Calculated properties

Sn3Ti3CoSeS [P-6] by MACE-MPA-0 (machine-learned potential) => formation energy -0.38 eV per atom
SnSe2 [R-3m] by vdW-DF2 => formation energy -0.24 eV per atom [lab value: SnSe2 (P-3m1): formation enthalpy = -124.7 kJ/mol (298 K)]